Q: What does DFT (PBEsol) give for a 3-atom Zn cluster on the clean TiSi2 (C54) (001) surface (putative ground state, reactive adsorption included) (remark: the same calculation in r2SCAN+rVV10 missed its lab check; it reacts with the surface, and a lower structure may well be missing; the thin slab distorts; the surface is metastable, as it has a lower form)?
A: The energy per atom relative to the bulk metal is 0.20 eV and the binding energy per atom against free atoms (positive if bound) is 1.38 eV.

Task: estimate the DFT (PBEsol) result for Nb_6/CH3–Si(111) (one CH3 on each top-layer Si atom) (most stable structure located, not reacted with the substrate) (remark: the same calculation in r2SCAN+rVV10 missed its lab check; may include a change of the surface itself; rests on an intact structure that is metastable against reacting with the surface).
Answer: energy per atom relative to the bulk metal 2.88 eV, energy to split into adsorbed clusters of 4 and 2 atoms 6.13 eV and energy to split into adsorbed clusters of 3 and 3 atoms 6.42 eV

Q: What does rev-vdW-DF2 give for the Ru_n cluster (n = 6) on silylated α-cristobalite SiO2(101) (OSiMe3 coverage 2.4 nm⁻², OH coverage 2.4 nm⁻²) (most stable structure located, not reacted with the substrate) (remark: the same calculation in r2SCAN+rVV10 missed its lab check; may include a change of the surface itself; an atom lies within the surface)?
A: The energy per atom relative to the bulk metal is 3.03 eV and the binding energy per atom against free atoms (positive if bound) is 4.13 eV.

Q: What does r2SCAN+rVV10 give for a 3-atom Ti cluster on hydroxylated monoclinic HfO2(-111), with 2.3 terminal OH and 2.3 bridging OH per nm² (putative ground state, reactive adsorption included) (remark: this method missed its lab check; it reacts with the surface, and a lower structure may well be missing)?
A: The energy per atom relative to the bulk metal is 0.77 eV and the binding energy per atom against free atoms (positive if bound) is 4.11 eV.